{"compound": "Si(100)(2×1)-H, one H atop each dimer atom", "system": "etch step Cl2(g) → Cl (held as an anion, near the surface but with no covalent bond to it) + Cl (on a further Si and a further Si), with the surface's Si-Si parted (the first reaction of Cl2 near the Si-Si back bond of (*Si)2SiCl2; once the site has reacted with 1 HCl), 1.18 nm^2 surface supercell", "method": "r2SCAN+rVV10", "Cl-Cl interatomic distance at the saddle point, a bond the reaction breaks [angstrom]": 2.23, "lower bound on the magnitude of the transition-state imaginary frequency [1/cm]": 110}